Simulation summary

According to SCAN, the (001) surface of Al2GeO5 [Cmcm] (14.2 Å film) has an E_vac − E_VBM of 8.38 eV.

According to r2SCAN+D3(BJ), a nanosheet of titanium disulfide (TiS2) [C2/m] (3 layers) has an E_vac − E_VBM of 6.05 eV.

At the HSE06 hybrid DFT level, the (10-11) surface of SrRu2O6 [P63/mcm] (4.1 Å film) shows an E_vac − E_VBM of 6.18 eV.

According to vdW-DF3-opt1, a nanosheet of ordered Hf0.8Zr0.2Se2 [C2/m] (2 layers) has an E_vac − E_VBM of 5.71 eV.

At the DFT (PBEsol) level, the (010) facet of calcium peroxide (CaO2) [C2/c] (3.5 Å film) shows an E_vac − E_VBM of 5.22 eV.

According to HSE06 hybrid DFT, the (110) facet of In2SnSe [I-42d] (4.5 Å film) has an E_vac − E_VBM of 5.09 eV.

At the r2SCAN meta-GGA level, the (11-20) surface of KIrS2 [P-3m1] (3.7 Å film) shows an E_vac − E_VBM of 3.28 eV.

According to TM, the (001) facet of silver selenide (Ag2Se) [Pnma] (13.8 Å film) has an E_vac − E_VBM of 5.19 eV.

According to HSE06 hybrid DFT, the (11-20) facet of ordered Li3As0.5Sb0.5 [P-6m2] (6.7 Å film) has an E_vac − E_VBM of 4.48 eV.

At the rev-vdW-DF2 level, a sheet of BiSbS3 [C2/m] (1 layer) shows an E_vac − E_VBM of 6.38 eV.

According to HISS, a nanosheet of MgSn4ZnO6 [Cm] (2 layers) (remark: doubtful) has an E_vac − E_VBM of 5.38 eV.

At the r2SCAN+D3(BJ)-ATM level, the (11-20) surface of Ga3N2P [P3m1] (10.2 Å film) shows an E_vac − E_VBM of 4.80 eV.

At the HSE12 level, the (100) facet of MgGa2GeN4 [I-42m] (4.6 Å film) shows an E_vac − E_VBM of 6.39 eV.

At the rVV10 level, a sheet of Mo2SeTe3 [Cm] (1 layer) (remark: doubtful) shows an E_vac − E_VBM of 5.23 eV.

At the DFT (PBEsol) level, the (11-20) facet of ordered Hg0.5Zn0.5O [R-3m] (4.8 Å film) shows an E_vac − E_VBM of 5.55 eV.

At the SG4 level, the (010) surface of SrLaCuSe3 [P21/m] (10.3 Å film) shows an E_vac − E_VBM of 4.68 eV.